[MACE-MPA-0 (machine-learned potential)] ordered Mg₀.₂₅Zn₀.₇₅S₀.₂₅Se₀.₇₅ (Pm), +2% (001) biaxial strain: atomic volume = 24.0 Å^3/atom
[PBE] ordered Sc₀.₆Ga₀.₂Al₀.₂N (R3m), lattice fixed to that of Sc₃InAlN₅: average nearest-neighbour interatomic distance = 2.221 angstrom, mean bond length between the Ga site and its 6 nearest neighbours = 2.212 angstrom
[PET-OMat-S+D3(BJ) (machine-learned potential)] Bi₃TeSe₂ (P3̄m1), +3% (0001) biaxial strain: E(ε) − E(0) = 7.605 meV per atom, mean in-plane stress (negative in compression) = 1.438 GPa
[PBEsol] AuInSe2 (P3m1): unit-cell parameter a = 4.293 angstrom, unit cell dimension c = 6.878 angstrom, crystal density = 7.104 g/cc, average nearest-neighbour interatomic distance = 2.575 angstrom
[revPBE] ordered Sc₀.₅Al₀.₅N (P4/mmm), +2.4% (100) biaxial strain, out-of-plane dimension fixed: computed lowest direct bandgap = 0.798 eV
[LDA] TiWO₅ (Amm2), +1.5% (010) biaxial strain: E(ε) − E(0) = 8.085 meV per atom, mean in-plane stress (negative in compression) = 6.983 GPa
[PBE] AlGa₂Sb₃S₉, 2D sheet (remark: doubtful): E_vac − E_VBM = 5.83 eV
[PBE] Tb2BiO2 (I4/mmm), +1.5% biaxial strain in the (100) plane: D(E) averaged from about 0.2 eV below to about 0.2 eV above EF = 1.731 states/eV per atom, near-EF spin polarization = -92.68 %, maximum site-projected spin moment = 5.747 μ_B, mean in-plane stress (negative in compression) = 1.267 GPa
[PBEsol] ordered PbZr₀.₅Ti₀.₅O₃ (Pmm2): atomic volume = 13.6 Å^3/atom
[rVV10] orthorhombic GeSe, +2% (100) biaxial strain: E(ε) − E(0) = 5.000 meV per atom, mean in-plane stress (negative in compression) = 1.510 GPa
[SCAN] Cs₂MnTe₂ (Ibam), -1.5% uniaxial deformation along [010]: magnetization M = 1.00 Bohr magnetons per atom
[MACE-MPA-0 (machine-learned potential)] HfNb₃O₈ (Immm): lowest zone-center optical phonon frequency (negative if imaginary) = 69.35 cm⁻¹